CsF8RbSb2 in C2, #5 | TASK | electron effective mass: 1.77 electron masses
GdSbO4 in P2/c | PBEsol+SOC | calculated band gap: 2.11 eV
HgS4Te2Zn5 in Cm, #8 | r2SCAN+rVV10 | electron effective mass: 0.15 electron masses
In2AlGaAs2Sb2 in Pm, +1.5% biaxial strain in the (001) plane | DFT (r2SCAN) (remark: without LO-TO splitting) | highest zone-center phonon: 324 cm⁻¹
CuHfZn6 in P4/mmm, #123 | SevenNet-0 (machine-learned potential) (remark: doubtful: it relaxed to a cell whose proportions differ from the given one's by over 8%) | shear modulus (Hill average): 19.53 GPa | Young's modulus (Hill average): 55.22 GPa | elastic constant C11: 134.1 GPa | elastic constant C12: 102.6 GPa | elastic constant C13: 93.89 GPa | elastic constant C33: 119.9 GPa
Ag2GeMgSSe3 in Cm, #8, at the lattice parameters of MgAg2SiSSe3 | DFT-PBEsol | calculated band gap: 0.29 eV
As2Ir2SeTe in P21, #4 | DD-RSH-CAM | calculated band gap: 1.45 eV
C3Ge2Si5 in I-4m2, #119, +0.8% (001) biaxial strain | hybrid DFT (HSE06) | density of states within about 0.2 eV of the Fermi level: 0.096 states/eV per atom | mean in-plane stress, positive in tension: 1.488 GPa
Bi2Sb2SeTe5 in C2/m, #12 | HSEsol (remark: doubtful: it includes the strain energy of another functional's geometry) | energy of mixing from Sb4SeTe5 and Bi4SeTe5 in the C2/m structure: 5.933 meV/atom
MnTe (manganese(II) telluride) in Cmc21, #36 | hybrid DFT (HSE06) | calculated band gap: 2.90 eV; vs experiment: MnTe (NiAs type, P63/mmc): band gap 1.27 eV
MgZnHfTiN4 in P2/m, +2.4% biaxial strain in the (001) plane | DFT-PBEsol | volume: 10.7 Å³ per atom
AsHf2Mg2P3 in Pm, #6, under 3 GPa pressure | MN12-L | calculated band gap: 0.00 eV
SbGaS3 in R3c | DD-r2SCANH | calculated band gap: 1.19 eV
AlCu in Pmma, #51 | DFT-PBEsol | calculated band gap: 0.00 eV; vs experiment: AlCu (C2/m): band gap 0 eV (metallic, no gap)
Pb2S3Se in Fmm2, #42 | PET-MAD-S 1.6 (machine-learned potential) | bulk modulus: 50 GPa
SSi2Te3 in C2, #5 | hybrid DFT (HSE06) | calculated band gap: 2.00 eV
AuPtRhZr in Pmmm, #47 | PET-OMAD-S (machine-learned potential) (remark: without LO-TO splitting) | highest zone-center phonon: 188 cm⁻¹
Ni2AuZn3 in P4/mmm | DFT (r2SCAN) | volume: 13.0 Å³ per atom
LaPdYZn in Amm2, #38 | BEEF-vdW | formation energy: -0.56 eV per atom
InO3Sb in Pna21, #33 | DFT-PBEsol | hole mass (harmonic mean over directions): 1.448 m_e | shear modulus (Hill average): 19.39 GPa | Young's modulus (Hill average): 47.78 GPa | highest zone-centre vibration of the computed cell: 673.8 cm⁻¹ | Poisson's ratio (Hill average): 0.232 | longitudinal speed of sound in a polycrystal: 3.259 km/s
La2InGa3Al4 in Amm2 | MACE-MPA-0 (machine-learned potential) | shear modulus (Hill average): 31.24 GPa | Young's modulus (Hill average): 81.24 GPa | highest zone-centre vibration of the computed cell: 291.5 cm⁻¹ | energy of mixing from LaGa2Al2 and LaIn2Al2 in the I4/mmm structure: -0.529 meV/atom | Poisson's ratio (Hill average): 0.300 | longitudinal speed of sound in a polycrystal: 4.460 km/s
Fe3Pb in P63/mmc, #194 | MS-B86bl | volume: 14.9 Å³ per atom
N2NbV in Imm2, #44 | hybrid DFT (HSE06) | density of states within about 0.2 eV of the Fermi level: 0.045 states/eV per atom
GeSSc4Te6 in P-3m1, #164 | DFT (LDA) | volume: 26.0 Å³ per atom
AuNb7 in P4/mmm, #123, under 4 GPa pressure | DFT (r2SCAN) | volume: 17.5 Å³ per atom
Mo2RuTi in Immm, #71 | DFT (r2SCAN) | density of states within about 0.2 eV of the Fermi level: 0.613 states/eV per atom | mean Fermi velocity: 5.788 10⁵ m/s | Drude plasma energy (mean over directions): 6.363 eV | resistivity times mean free path, ρλ (mean over directions): 8.049 10⁻¹⁶ Ω m²
In2GaBP3Sb in Amm2 | r2SCAN+SOC | hole mass (harmonic mean over directions): 0.158 m_e | energy of mixing from In3BP3Sb and Ga3BP3Sb in the Amm2 structure: 33.48 meV/atom
spinel zinc gallate, uniaxially strained by -1.5% along [111] | PBEsol+U | calculated band gap: 2.75 eV
hcp nickel in P63/mmc, #194 | PET-OMat-S (machine-learned potential) (remark: without LO-TO splitting) | highest zone-center phonon: 292 cm⁻¹
FeAs2 (iron diarsenide) in I4/mcm, #140 | TM | density of states within about 0.2 eV of the Fermi level: 0.606 states/eV per atom
AuBiPb in P3m1, #156, at the lattice parameters of AuSnBi | PET-OMat-S (machine-learned potential) (remark: without LO-TO splitting) | highest zone-center phonon: 121 cm⁻¹
FeMnP2Zr in F222, #22 | hybrid DFT (HSE06) | density of states within about 0.4 eV of the Fermi level: 0.302 states/eV per atom